Simulation summary

the reaction Ir(Me-amd)(CO)2* → Ir(CO)2* + Me-amd* on Ir(111) precovered with 11.2 Al per nm² (1.61 nm² cell, Me-amd: N,N'-dimethylacetamidinate) was studied in harmonic transition-state theory on optB88-vdW//rev-vdW-DF2 (remark: the same calculation in rev-vdW-DF2 missed its lab check on clean surfaces' barriers; the surface itself rearranges; the search may have missed a lower arrangement of the layer; may be too fast, as any rise to the separated fragments isn't counted), where its reactive sticking coefficient at 300 °C (log10) equals 0.0. Within PBEsol, a single Al atom adsorbed on the W(110) surface at a biaxial tensile strain of 3% (remark: not checked against measurements) is found to have a hopping barrier along the easiest diffusion direction of 0.578 eV. Within PBE0-D3(BJ)//ωB97X-D3(BJ), the gas-phase dissociation Mg(NH2)(NHtBu) → Mg(NHtBu) + NH2 (remark: not checked against measurements) is found to have a BDE(0 K) of 3.39 eV. Within B3LYP-D4/C-PCM, the first TS on the Zr–O cleavage pathway for attack of HF together with H3O⁺ on the ZrO2 model cluster Zr(OH)F2-OZr(OH)3 in water (3 further explicit waters, etchant at 1 mol/L, its parts already together, a path on which the metal first binds the new group; at this point: Zr-F forms) is found to have a Zr–O(leaving group) distance of 1.967 angstrom, an unsigned wavenumber of the imaginary mode of 71 1/cm, an incipient Zr–F bond length of 2.663 angstrom and an angle θ between the incipient bond and the bond to the leaving group (LG) of 75 °. An O atom (bonded to 2 In and 2 Ga at 1.90 to 2.36 Å) in amorphous In-Ga mixed oxide with a molar In-to-Ga ratio of 1:2 (non-defective cell, melt-quench realization 6) was studied in r²SCAN (remark: such values missed their lab check; a learned potential made the glass), where its ¹⁷O QCC (C_Q) equals 2.01 MHz and its quadrupole asymmetry parameter η equals 0.36. Within ωB97M-V//ωB97X-D3(BJ), gaseous Sn(Me-amd)2 (name: bis(N,N'-dimethylacetamidinato)tin) (remark: not checked against measurements; the ion is at best metastable; a dipole-bound anion wouldn't show in this basis) is found to have an AEA with rearrangement upon electron attachment of -0.05 eV. a hexagonal wurtzite Al0.67Sc0.33N(0001) slab between the Ti-terminated (111) surfaces of two TiN electrodes shorted together (8 cation planes thick, ordered alloy with zigzag chains of the rarer cation, rock-salt TiN strained to fit the film, abrupt single-domain model, with Sc in place of all the outermost cations at its top interface) was studied in PBEsol on r²SCAN+rVV10 geometries (remark: not checked against measurements; the electrode is strained by up to 5.6%), where its areal energy difference ΔE/A (polarised up minus polarised down) equals 0.49 J m-2. Within HSE06, a C substitutional on B in h-BN (P63/mmc, No. 194) (total spin moment of 1 μB in the 0 charge state and 0 μB in the -1 charge state) (remark: such energies were too low in their lab check) is found to have a vertical optical ionization energy, electron to the conduction band, initial charge state -1 of 1.05 eV and a vertical photoluminescence energy for hole capture at charge -1 of 4.50 eV. Within r²SCAN molecular dynamics, a recoiling F atom in AlF3 (176-atom α-AlF3 supercell at 0 K, 2-fold Al-coordinated recoil atom, direction ≈ [11-20] + 3°, 39° to the nearest bond, b = 0.2 Å for the F atom 4.8 Å ahead) (remark: not checked against measurements; from the kinematics of one head-on collision with a free atom) is found to have a minimum hydrogen ion kinetic energy to reach the recoil threshold for any stable defect of 113 eV, a minimum helium ion kinetic energy to reach the recoil threshold for any stable defect of 37.6 eV, a minimum boron ion kinetic energy to reach the recoil threshold for any stable defect of 23.4 eV, a minimum fluorine ion kinetic energy to reach the recoil threshold for any stable defect of 21.6 eV, a minimum argon ion kinetic energy to reach the recoil threshold for any stable defect of 24.7 eV and a minimum arsenic ion kinetic energy to reach the recoil threshold for any stable defect of 33.5 eV. Within r²SCAN-D4//ωB97X-D3(BJ), the gas-phase reaction HfCp2Cl2 + Si(OH)(NH2)3 → Hf(OSi(NH2)3)CpCl2 + CpH (second reactant: a molecular model of a silanol on nitride; surface modeled: silicon nitride) (remark: not checked against measurements; the new group bends back onto the metal, which a surface may not allow) is found to have an enthalpy of reaction at 298 K of -38.5 kJ/mol. Within HSE06, the complex formed by an Y substitutional on Zr and a F substitutional on O in ZrSiO4 (I41/amd, No. 141) (charge +1, spin 1/2, about C1 symmetry, nucleus: Zr with 8 O at 2.07 to 2.31 Å, 2.2 Å from the atom with the most spin) is found to have an e²qQ/h (⁹¹Zr) of -16.7 MHz, a η of 0.22, a site spin magnetisation (Voronoi-cell integration) of -0.014 electrons, a s-orbital spin population in the atom's PAW sphere of -0.002 electrons, a p contribution to the site's PAW-sphere spin magnetisation of -0.001 electrons and an atomic d spin population ρd (PAW sphere) of -0.010 electrons. An Os substitutional on Hf in HfC (Fm-3m, No. 225) was studied in optB86b-vdW on r²SCAN geometries (remark: not checked against measurements), where its solution energy of Os relative to bulk Os and bulk Hf equals 4.29 eV. a bilayer of ZrSSe (S-Zr-Se from the bottom) on ZrSSe (Se-Zr-S from the bottom) in AcB CaB stacking (stacking listed bottom to top, anions in uppercase) was studied in r²SCAN+rVV10 (remark: not checked against measurements), where its VBM at Γ relative to the vacuum level above equals -6.249 eV, its VBM weight on layer 1 from the bottom equals 47 %, its VBM weight on layer 2 from the bottom equals 53 %, its energy of the conduction band bottom at M with the top-side vacuum level set to zero equals -5.224 eV, its CBM weight on layer 1 from the bottom equals 62 % and its CBM weight on layer 2 from the bottom equals 38 %. Within DD-PBE0 on r²SCAN geometries, an extra Ni atom in amorphous La2Si2O7 (charge +1, Fermi level at mid-gap, mean over cells' lowest sites) (remark: not checked against measurements; a learned potential made the glass; the glass settled further in some cells) is found to have an E_sol vs. isolated Ni atom of -3.19 eV. Ir_i in amorphous Ga2O3 (total charge 0, sample mean over the set of cells) was studied in r²SCAN+rVV10 on r²SCAN geometries (remark: not checked against measurements; a learned potential made the glass; charge or spin leaves the guest in some cells), where its energy barrier to migrate 10 Å from the most stable site equals 3.10 eV. the reaction ScCp2Cl* → Sc(cyclo[CCHCHCHCH])CpCl* + H* on Al/Sc-terminated Al3Sc(111) precovered with 15.3 Al per nm² (cell cross-section 2.03 nm^2) was studied in RPBE//rev-vdW-DF2 (remark: the surface itself rearranges; it binds differently on the clean surface), where its ETS(covered) − ETS(clean), both relative to the gas phase equals 0.10 eV. the product complex for the gas-phase abstraction reaction Ti(CH3)Cl3 + SiH3 → Ti(CH3)Cl2 + SiH3Cl (S = 1/2) was studied in ωB97X-D3(BJ), where its entropy with respect to the infinitely separated reactants (298 K, 1 bar) equals -125.8 J/(mol K), its Hirshfeld charge of the first reactant fragment equals -0.23 e and its fragment spin population of reactant 1 equals 0.99. phosphorus-doped γ-InSe, R3m, with P substituting for 6.25% of the Se atoms (1.1×10²¹ /cm³) (bulk vdW solid, neutral dopant array, 3-fold In-coordinated site in the lower half of the layer (z), undoped-host lattice parameters from r2SCAN+rVV10, site point group 3m, SOC off) was studied in LAK on r²SCAN+rVV10 geometries (remark: not checked against measurements; another form is close in energy, and other methods may prefer it), where its distance of the Fermi level below the top of the valence band when as many holes are added to the undoped host's rigid bands equals 0.462 eV and its DOS at the Fermi level in the rigid-band approximation (undoped host, same hole density) equals 4.1e+21 per eV per cm³. The band of the Si-H stretch of SiH bonded to three Si (2 modes per cell) beside the reacting site before the step SiHCl3(g) → SiHCl2* + Cl* (at two neighbouring top atoms (bare Si and bare Si)) on otherwise hydrogen-covered silicon (111) face (supercell cross-section 1.2 nm²) was studied in rev-vdW-DF2, where its intensity-weighted ⟨ν̃_harm⟩ equals 2072 1/cm. the reaction Rh(C2H4)2(Cp)* → Rh(cyclo[CCHCHCHCH])(C2H4)2* + H* on Rh(100) was studied in harmonic transition-state theory on RPBE//rev-vdW-DF2 (remark: an adsorbate's ring lies on the surface, and has nearly left its metal; the barrier may be far too high, as the path may not begin at the reactant's lowest pose), where its log₁₀ of the forward rate constant kf (s⁻¹) at 200 °C equals 7.3, its log₁₀ of the forward rate constant kf (s⁻¹) at 300 °C equals 8.1, its log₁₀ of the forward rate constant kf (s⁻¹) at 400 °C equals 8.8 and its log10(k_rev/s⁻¹) at 300 °C, per site at unit coverages equals 1.3. Within DD-r²SCAN, a Si substitutional on Hf in HfZrO4 (Pc, No. 7) (spin-polarized, total moment 0 μB at charge state 0 and 1 μB at charge state -1, not the lowest-energy structure but a metastable one at charge state -1) (remark: it has rearranged away from the named sites; such values missed their lab check) is found to have a vertical optical ionization energy, electron to the conduction band, initial charge state -1 of 1.79 eV. Within r²SCAN ΔSCF on HSE06 geometries, an O atom (bonded to 2 Si at 1.67 Å with an angle of 158°; 1.3 Å from the defect's centre; 0.4 Å into the Si0.75Ge0.25 from the Si0.75Ge0.25/SiO2 interface at the channel's upper face) at a Si vacancy (charge -1; spin moment 1 μB; 1.7 Å into the Si0.75Ge0.25 from the Si0.75Ge0.25/SiO2 interface at the channel's upper face) in a stack of HfO2/SiO2 on Si0.75Ge0.25(001) strained to Si (remark: atoms' shifts narrowly missed their lab check; one small model of the interface; the alloy is an ordered stand-in; the mean of any spin-split line; atoms move off their sites; includes this model's interface dipole) is found to have an O 1s XPS peak shift on the binding-energy scale, measured from the mean position inside the defect-free amorphous SiO2 covering the top of the channel of -1.42 eV. Interstitial I in NiAl (Pm-3m, No. 221) (lowest-energy site, I referenced to HI with H2 as by-product) was studied in PBEsol on rescaled r²SCAN geometries (remark: not checked against measurements; the lowest interstitial has a host atom off its site, which may take a high barrier to reach; the small cell strains the interstitial, raising its energy), where its E_sol (no ZPE) equals 8.93 eV and its heat of solution with the ZPE correction calculated in r2SCAN equals 8.94 eV. Within r²SCAN, ZnSe (F-43m, No. 216) (pure shear stress on the (111) plane in the [1-10] direction) is found to have a bond distance r_Zn–Se (bond with the largest elongation, shear strain 0%) of 2.454 angstrom, a bond distance r_Zn–Se (bond with the largest elongation, shear strain 1.4%) of 2.455 angstrom, a bond distance r_Zn–Se (bond with the largest elongation, shear strain 3.5%) of 2.455 angstrom, a bond distance r_Zn–Se (bond with the largest elongation, shear strain 7%) of 2.458 angstrom, a bond distance r_Zn–Se (bond with the largest elongation, shear strain 10.5%) of 2.464 angstrom and a bond distance r_Zn–Se (bond with the largest elongation, shear strain 14%) of 2.471 angstrom. Within harmonic transition-state theory on optB88-vdW//rev-vdW-DF2, the reaction H2* → 2 H* on Al-terminated Al3Ta(110) precovered with 3.6 N(CH3)2 per nm² (cell cross-section 1.4 nm^2) (remark: the same calculation in rev-vdW-DF2 missed its lab check on clean surfaces' barriers; the saddle is mainly another motion than the bond's breaking) is found to have a log₁₀ of the forward rate constant kf (s⁻¹) at 200 °C of 0.7, a log₁₀ of the forward rate constant kf (s⁻¹) at 300 °C of 2.5, a log₁₀ of the forward rate constant kf (s⁻¹) at 400 °C of 3.7, a log10(k_rev/s⁻¹) at 300 °C, per site at unit coverages of 0.7 and a log10 of the unblocked reaction probability per gas-surface encounter at 300 °C (no blocking by the layer) of -9.1. The band of the O-H stretch of OH bonded to Ge (one mode per cell) at the reacting site before the step Ge-O-H* + Hf(NMe2)4 → Ge-O-Hf(NMe2)3* + HNMe2 (earlier: GeCl4 binds at O-H and loses Cl as HCl, then H2O replaces the grafted group's Cl with OH, releasing HCl (three times)) on α-cristobalite SiO2(101) surface with 4.9 single silanol groups per nm² (supercell cross-section 1.6 nm²) was studied in r²SCAN+rVV10 (remark: not checked against measurements), where its infrared intensity per cell for polarization perpendicular to the surface equals 62 km/mol. Within RPBE-D3(0) on r²SCAN+rVV10 geometries, one S atom on free-standing graphene with a six-carbon vacancy (one hexagon) functionalized with 6 H atoms, one per rim carbon (remark: r2SCAN+rVV10 missed the one such barrier measured; a trap on the path costs more to leave; partly strain, at r2SCAN+rVV10's lattice constant) is found to have a penetration barrier through the sheet from the landing site of 1.10 eV. Within r²SCAN with a full core hole, an O atom (neighbours Ga at 1.84 Å (which has 4 O), Zn at 1.87 Å (3 O), Zn at 1.94 Å (4 O); 2.41 Å from the defect) at an O vacancy (charge +2; the missing O was bonded to 1 Ga and 3 Zn; nearest metals Zn at 2.1 Å, Zn at 2.2 Å, Zn at 2.3 Å, Ga at 2.4 Å and Zn at 3.5 Å) in amorphous Ga-Zn mixed oxide with a molar Ga-to-Zn ratio of 1:5 (remark: such values missed their lab check; a learned potential made the glass; includes a lasting rearrangement of the glass) is found to have an E_onset(with defect) − E_onset(without defect) for the same atom's O K-edge absorption of -0.16 eV and an O K-edge absorption centroid shift relative to the same atom without the defect of 0.02 eV. An O atom (bonded to 2 Ga and 1 Zn; 2.74 Å from the defect) at an O vacancy (charge +2; the missing O was bonded to 2 Ga and 1 Zn; nearest metals Ga at 1.6 Å, Ga at 2.4 Å, Zn at 2.8 Å, Ga at 3.4 Å and Ga at 3.6 Å) in amorphous Ga-Zn oxide (Ga:Zn = 5:1) was studied in LAK on r²SCAN geometries (remark: such values missed their lab check; a learned potential made the glass), where its ¹⁷O QCC (C_Q) equals 5.39 MHz. the [Ni(HO2)(H2O)5]²⁺/[Ni(HO2)(H2O)5]⁺ couple in aqueous solution (ligand, in any protonation state: peroxide) was studied in LC-ωPBE-D3(BJ)/SMD//B3LYP-D4 with no outer waters and a literature proton hydration energy (remark: the same calculation in ωB97M-V/SMD missed its lab check; the method's mean absolute error on like measurements is 0.44 V; a ligand is largely a radical, so the oxidation state is only formal), where its standard potential E° vs. SHE equals 0.89 V. Within LAK on r²SCAN geometries, a Zn atom (bonded to 4 O; 3.39 Å from the defect) at an O vacancy holding one H (charge +1; as H on metal; the missing O was bonded to 1 In and 2 Zn; nearest metals Zn at 1.8 Å, In at 2.1 Å, Zn at 2.4 Å, Zn at 3.4 Å and Zn at 3.5 Å) in amorphous In-Zn mixed oxide with a molar In-to-Zn ratio of 1:1 (remark: such values missed their lab check; a learned potential made the glass; the structure isn't a minimum in HSE06) is found to have a QCC C_Q for Zn-67 of -28.7 MHz. Mg substituting for W in amorphous W50Si20N30 (averaged over sites) was studied in r²SCAN (remark: not checked against measurements; a learned potential made the glass; other atoms move most in some hops; some hops end in hardly any well; sites were chosen for an easy hop of the host's atom), where its Em (hop into adjacent W vacancy) equals 0.41 eV.